Simulation summary

With LDA, we obtain for BiSbSTe<sub>2</sub> (#12) a volume of 29.9 Å³/atom.
Calculations on substitutional Mn on the Cd site in NaCdO<sub>2</sub> (#166) (25% Mn doping) with PBE (remark: doubtful) yield a density of states within about 0.4 eV of the Fermi level of 0.444 states/eV per atom and a spin polarisation near the Fermi level of 52.28 %.
With SevenNet-0 (machine-learned potential), we obtain for a neutral Sn vacancy (next to 4 Ge) in SnGe (P-3m1) (32-atom cell, Ge-rich) a defect formation energy of 1.48 eV.
Calculations on the (001) surface of LiAlO2 (P41212) (9.4 Å film) with PBE yield a mean distance to the nearest neighbour of 1.776 Å, a distance between the film's outermost nuclei of 8.052 Å and a shortest distance between two atoms of 1.676 Å.